Calculated properties

compound, symmetry, system, method, remark, result
ZrGaCd2, I4/mmm, -, DFT-PBEsol, -, lowest zone-center optical phonon frequency (negative if imaginary) 83.91 cm-1
Pb2Sn2SSe3, Pmm2, -0.75% [010] uniaxial strain, BEEF-vdW, without LO-TO splitting, top zone-centre optical mode 184 cm-1